First-principles data

## Ge2 S1 Se1 (space group P21/m, monoclinic), Sb atom occupying a Ge lattice site (next to 2 S and 1 Se), 1/16 substitution
rVV10 results
lattice constant a: 4.526 Å
lattice constant b: 3.808 Å
lattice constant c: 11.04 Å
mean distance from the doped site to its 3 nearest neighbours: 2.647 Å
change in volume per atom: 0.675 %

## As2Te3 (space group C2/m), sheet, 3 layers
HSE06@PBE results
computed band gap: 0.85 eV
lab value: bulk As2Te3 (C2/m): band gap = 1.0 eV (298 K)

## BaSrHfZrO6 (space group Pmmm)
HSEsol results
computed band gap: 4.79 eV

## Ge3 Si2 Sn1 (space group Cm, monoclinic), neutral Ge monovacancy (site 4 of 4), 36-atom host supercell
LDA results
remark: doubtful
net spin moment of the cell: 0.249 μB
largest spin moment on one atom: 0.033 μB